Calculated properties

GGA-PBEsol predicts that hexagonal GaSc2LiH2 (P63/mmc) has a mean atomic volume of 13.4 Å3/atom. r2SCAN+rVV10 gives monoclinic Al2O5C (P21) a magnetization M of 0.00 μB per atom. r²SCAN gives orthorhombic Cu3O4 (Pnnm) a largest local moment of 0.25 μ_B, a net magnetization of 0.15 T, a spin polarization ratio at the Fermi energy (absolute value) of 95 % and an energy of the lowest non-ferromagnetic order relative to the ferromagnetic state of 5.4 meV per magnetic atom. r2SCAN+U predicts that tetragonal Mn2CaF6 (I4/mmm) has a mean atomic volume of 12.2 Å3/atom. HSE gives rhombohedral TlCs3I4 (R-3m) a theoretical minimum direct band gap of 4.16 eV. r²SCAN predicts that rhombohedral Ga4Ru6Mn2Mo3Sc (R-3m) has an enthalpy of formation of -0.29 eV per atom. r²SCAN predicts that monoclinic ScYSr3As4 (Cm) has a ρ of 4.46 g/cm^3, a formation energy ΔEcp relative to the most competing phases of 57 meV atom⁻¹, an E_coh of 4.25 eV per atom and a density of states at the Fermi level of 0.02 per eV per atom. r²SCAN predicts that the rhombohedral TaAg2SbO6 (01-18) surface (R-3) has an IP of 6.46 eV.